Q: What does r²SCAN give for La5Ir4Sn10 in P4/mbm?
A: The average QTAIM atomic volume of La is 23.2 Å^3, the average QTAIM atomic volume of Ir is 25.9 Å^3 and the average QTAIM atomic volume of Sn is 25.6 Å^3.